| Formula | Space group | Case | Theory | Remark | Result |
|---|---|---|---|---|---|
| Ge-O bond cleavage in Ge(OH)₃-OH by HCl in aqueous solution | - | 3 extra explicit H2O, [preassociated etchant] = 1 M, associative mechanism | B3LYP-D4/C-PCM | this method missed its lab check | free energy difference at 25 °C between the two points that fix the ωB97M-V barrier (upper minus lower) 21.2 kJ mol⁻¹ |
| 3C-SiC | - | substitutional Mo on the C site (Mo_C), q = +2, Mo relaxed off-site, no electron–phonon scattering, defect density 1e20 cm⁻³ | HSE06 (partly with r²SCAN force constants) + T-matrix and Boltzmann transport | the same calculation in r2SCAN missed its lab check on dopants that give free carriers; may not be converged in the phonon mesh; from a small supercell, whose images affect the defect strongly | lattice thermal conductivity at 300 K with defect scattering from the mass difference only 216 W m⁻¹ K⁻¹ |
| (1̄11)-oriented monoclinic HfO₂ after surface hydroxylation (2.3 × 10¹⁴ terminal and 2.3 × 10¹⁴ bridging OH groups/cm²) | - | surface O atom (bonded to H and Hf, and to Hf of the adsorbate; donating an H bond to I; 0.1 Å above the adsorbate-free surface's top heavy atom) beside reacted HfI4 (split into HfI3 (on Hf and O) and I (on Hf)), areal coverage of 0.76 per square nanometer | r²SCAN+rVV10 | other products may be lower | internuclear distance of the oxygen-hydrogen bond 1.00 Å; internuclear distance of the oxygen-hafnium bond 2.14 Å; O–Hf(ads) bond length 1.98 Å; H···A contact length of the donated hydrogen bond (A = I) 2.29 Å |
| near-interface oxygen vacancy in a-Al₂O₃/a-InGa₃Zn₂O₈ | - | site with 2 Ga and 2 Zn neighbors in amorphous InGa₃Zn₂O₈, 5.0 Å away from interface 2 | HSE06 hybrid DFT | one site in one model | net spin moment of the cell at charge +2 0.00 Bohr magnetons; minimum gallium–gallium separation across the vacancy in the +2 charge state 3.26 Å |
| fcc copper (111) junction containing 7.5 carbon atoms per square nanometre at the interface | - | written from bottom to top, close-packed rows parallel, upper lead a twin of the lower | r2SCAN meta-GGA | an idealized interface; a lower structure may exist | q_Bader(C), interlayer average -0.49 e; minimum C-Cu distance 1.90 Å |
| CH₃NC(CH₃)NCH₂(ads) → CH₃NC(CH₃)NCH(ads) + H(ads) on RhAl(110) with mixed Al/Rh termination | - | - | optB88-vdW//rev-vdW-DF2 | not checked against measurements | energy of reaction with all species adsorbed separately 0.23 eV |
| the reaction CHNH* → HCN* + H* on Co/Si-terminated CoSi(100) | - | - | rev-vdW-DF2 | not checked against measurements | energy of reaction with all species adsorbed separately 0.55 eV |
| amorphous Si3N4 with 4.3 NH2 and 4.3 NH per nm² | - | reaction [C11H19O2]* + HfCl4 → Cl* + [C11H19O2]HfCl3 at a full inhibitor layer of 2,2,6,6-tetramethyl-3,5-heptanedione (enol) (bound by Hthd + NH2* → C11H19O2* + NH3; 1.7 per nm²), less one molecule per cell,, 1.16 nm² cell, gas at 10 Pa | transition-state theory on r²SCAN+rVV10 | not checked against measurements; its edge-sharing tetrahedra may be unusually reactive; one patch of a glass that a learned potential made; the reference layer relaxed to a lower form; the slab has a lower form; with estimated vibrations | lg(A/s⁻¹) for the forward reaction of the adsorbed reactant, T = 250 °C 13.1; log10(k/s⁻¹) from the adsorbed state at 250 °C -11.5 |
| gas-phase ion-pair formation e⁻ + Al(vinyl) → Al⁺ + C2H3⁻ + e⁻ | - | - | ωB97M-V//ωB97X-D3(BJ) | not checked against measurements | thermochemical threshold at 0 K 8.45 eV |
| low-density a-InGaZnO₄ (ρ = 4.75 g/cm³) | - | Ga atom (bonded to 4 O; 3.47 Å from the defect) at an O vacancy (charge 0; the missing O was bonded to 1 In, 1 Ga and 1 Zn; nearest metals Ga at 1.5 Å, In at 1.9 Å, Zn at 2.2 Å, Ga at 3.3 Å and Ga at 3.4 Å) | r2SCAN meta-GGA | not checked against measurements; a learned potential made the glass; with the core hole its sign may differ | initial-state chemical shift of the Ga 1s binding energy from its mean in the defect-free film -0.20 eV; initial-state gallium 1s core-electron binding energy minus that of the same atom without the defect -0.09 eV |
| rutile TiO₂ | - | H interstitial complexed with the H interstitial (Hᵢ–Hᵢ), charge 0, spin 1, about C1 symmetry, nucleus: O with 3 Ti at 1.88 to 2.03 Å, 2.03 Å from the atom with the most spin | DD-PBE0 on HSE06 geometries | - | ¹⁷O A_iso 2.83 MHz; anisotropic ¹⁷O hyperfine coupling constant b (A∥ = a + 2b) -1.27 MHz; net spin within the atom's Voronoi cell 0.013 electrons |
| amorphous oxide with a metal composition of In:Ga:Zn = 10:1:1 | - | O atom (bonded to 3 In and 1 Ga; 3.32 Å from the defect) at interstitial H (charge -1; as H on metal; nearest metals In at 1.8 Å, In at 1.9 Å, Ga at 3.1 Å, Ga at 3.3 Å and In at 3.3 Å) | LAK on r²SCAN geometries | such values missed their lab check; a learned potential made the glass; usually not the lowest form at this charge; includes a lasting rearrangement of the glass | ¹⁷O quadrupole coupling constant (C_Q) -2.43 MHz |
| silylation channel of the gas-phase SiH₂I₂ + SiH₄ reaction leading to SiH₃SiH₂I + HI | - | - | transition-state theory with Eckart tunneling on r²SCAN-D4//ωB97X-D3(BJ) | not checked against measurements | log10 of the bimolecular rate constant in cm³/(molecule·s) at 100 °C (high-pressure limit) -37.8; log10 of the bimolecular rate constant in cm³/(molecule·s) at 200 °C (high-pressure limit) -32.5; log10 of the bimolecular rate constant in cm³/(molecule·s) at 300 °C (high-pressure limit) -28.9; log10 of the bimolecular rate constant in cm³/(molecule·s) at 400 °C (high-pressure limit) -26.4 |
| amorphous oxide with a metal composition of In:Ga:Zn = 2:1:1 | - | O atom (neighbours Ga at 1.88 Å (which has 5 O), Zn at 1.95 Å (5 O), In at 2.06 Å (5 O)), quenched, defect-free, sample ID 2, 1 eV broadening applied, energy calibrant: measured ZnO peak | r²SCAN with half a core hole | such values missed their lab check; a learned potential made the glass | O K-edge XANES onset energy at σ = 0.25 Mb 530.98 eV; centroid energy of the O K-edge absorption spectrum between 528 and 548 eV 538.94 eV; energy position of peak 1 of 2 in the O K-edge X-ray absorption near-edge structure 534.3 eV; O K-edge absorption peak energy (2nd of 2 peaks) 541.3 eV |
| bare α-Al₂O₃ (0001) substrate | - | C atom (bonded to N and 3 C; C-N 1.46 Å, C-C 1.54 to 1.55 Å) of intact adsorbed W(NtBu)2(NMe2)2, areal coverage of 0.73 per square nanometer | HSE06 ΔSCF on r²SCAN+rVV10 geometries | not checked against measurements | core-level C 1s binding-energy shift (relative to C bonded to N and 3 C in gaseous W(NtBu)2(NMe2)2) 1.33 eV |
| C | Fd-3m | Mo on C's site, charge +1, 1 unpaired electron, no free-carrier scattering, 1e20 defects/cm³ | HSE06 (partly with r²SCAN force constants) + T-matrix and Boltzmann transport | the same calculation in r2SCAN missed its lab check on dopants that give free carriers; leaves out scattering by the defect's spin or reorientation; rough, as its electronic state depends on the k-points | average inverse relaxation time for phonon-defect scattering at 4 THz 95 ns⁻¹; average inverse relaxation time for phonon-defect scattering at 6 THz 410 ns⁻¹; average inverse relaxation time for phonon-defect scattering at 8 THz 53 ns⁻¹; average inverse relaxation time for phonon-defect scattering at 12 THz 130 ns⁻¹; average inverse relaxation time for phonon-defect scattering at 16 THz 210 ns⁻¹; average inverse relaxation time for phonon-defect scattering at 24 THz 140 ns⁻¹ |